DFT results

Au₂Rb₂ICl₅ in #1 / PET-OMat-S+D3(BJ) (machine-learned potential) / polycrystalline shear wave velocity: 1.057 km/s / Debye temperature from elastic wave velocities: 112.3 K